PBEsol run on Y4Te3 (space group R-3m) finished: bulk modulus = 60 GPa